First-principles data

* BaFe2Ga5 [C2/m]: HSE06 hybrid DFT net magnetization 0.7 Bohr magnetons per atom
* BaSrSiO4 [P2_1/m], neutral Sr vacancy defect (Vac_Sr), supercell of 28 atoms: r2SCAN meta-GGA total spin moment ms of the cell 2 Bohr magnetons, maximum local spin moment 0.561 Bohr magnetons
* TiTaAl4 [I-4m2], Ga dopant on an Al site (Ga_Al) (next to 8 Al and 4 Ti), site fraction 1/16: r2SCAN meta-GGA lattice parameter a 3.946 Å, lattice parameter c 24.31 Å, average nearest-neighbor distance at the 12-coordinate dopant site 2.796 Å, volume change per atom -0.112 %
* BiSb2Au3F18 [Immm]: HSE06 hybrid DFT theoretical energy band gap 0.0 eV
* Pt2Cu [I4/mmm], (001) surface, 11.2 Å film: HSE12 theoretical energy band gap 0.0 eV
* AgIn5S4Se4 [P-42m], neutral In vacancy (next to 4 S), 28-atom cell: HSE06 hybrid DFT theoretical ε(lowest unoccupied) − ε(highest occupied) 0.000 eV
* PdAl2 [Pnma], Li substituting for Pd, 1 in 8: DFT-LDA electronic DOS in a window of about ±0.4 eV centered on the Fermi energy 0.254 states/eV per atom
* TiPdTe4 [P-3m1], Zr substituting for Ti, 1 in 4: r2SCAN+SOC (remark: doubtful: it includes the strain energy of another functional's geometry) substitution energy -0.7 eV
* ScHfZr2 [Pnma], Ti dopant on a Zr site (Ti_Zr) (site 2 of 2), site fraction 1/16: PET-OMat-S (machine-learned potential) substitution energy 0.2 eV
* RhNbO4 (010) [P2/c], slab thickness = 17.1 Å: r2SCAN meta-GGA VBM depth below vacuum 6.8 eV
* mercuric tungstate (HgWO4) [C2/c], N dopant on an O site (N_O) (4-fold site), site fraction 1/16: HSE06 hybrid DFT (remark: doubtful: it includes the strain energy of another functional's geometry) substitution energy 4.3 eV
* titanium trialuminide (TiAl3), (111) slab, approximately 9 Å thick, with Ir on the outermost Al sites: DFT (PBEsol) mean NN distance 2.575 Å, z_max − z_min of the atomic positions 6.920 Å, first-neighbor distance from a substitutional site to the film's host atoms 2.540 Å
* Sr2IrPdO6 [P-1]: HSE06 hybrid DFT electronic DOS in a window of about ±0.4 eV centered on the Fermi energy 0.006 states/eV per atom, maximum local spin moment 1.340 Bohr magnetons
* Ga2Al3N5 [I4/mmm], Zn dopant on an Al site (Zn_Al) (site 1 of 2), site fraction 1/15: r2SCAN meta-GGA (remark: doubtful: the moment doesn't fit the electron count, so bands are partly filled on this k-mesh) total spin moment ms of the cell 0.704 Bohr magnetons, maximum local spin moment 0.059 Bohr magnetons
* palmierite-type Ba3Nb2O8 [R-3m], Sn substituting for Nb, 1 in 4: DFT (PBEsol) total spin moment ms of the cell 1 Bohr magnetons, maximum local spin moment 0.231 Bohr magnetons
* Sc4IrNi2Zn [R-3m], neutral Zn on the Ir site (Zn_Ir), supercell of 32 atoms: DFT (PBEsol) electronic DOS in a window of about ±0.4 eV centered on the Fermi energy 0.688 states/eV per atom
* ScHfSb [P4/nmm], neutral native Sc interstitial (Sc_i), 24-atom supercell, elemental reference states: DFT (PBEsol) energy of formation 2.8 eV
* zirconium disulphide (ZrS2) [R-3m]: MS2 me* 0.61 mₑ
* Ti3Co2Cu3 [P-62m], Ag dopant on a Cu site (Ag_Cu), site fraction 1/9: MACE-MPA-0 (machine-learned potential) substitution energy 0.2 eV
* Ti3Nb2Ru5 [P4/mmm], (101) surface, 9.0 Å film: PET-OMat-S (machine-learned potential) surface energy 2.6 J/m2
* Ba2Mg3AlGe4 [P-4m2]: MACE-MPA-0 (machine-learned potential) C11 74.32 GPa, C12 25.65 GPa, C13 37.08 GPa, C33 67.57 GPa, C44 -11.16 GPa
* tungsten diarsenide (WAs2) [C2/m]: DFT-LDA electronic DOS in a window of about ±0.4 eV centered on the Fermi energy 0.409 states/eV per atom
* Sr2SnO4 [P42/ncm], Ir substituting for Sn, 1 in 4: HSE06 hybrid DFT substitution energy 3.1 eV
* SnGe2STe2 [Pm], N dopant on a S site (N_S) (next to 4 Ge and 2 Sn), site fraction 1/4: HSE06 hybrid DFT theoretical maximum gap around the Fermi energy 0.783 eV, theoretical ε(lowest unoccupied) − ε(highest occupied) 0.000 eV